First-principles data

Zn₂Cd₄SeTe₅ (space group #25), +2.4% (010) biaxial strain
functional: DFT (PBEsol)
calculated min. direct gap: 0.377 eV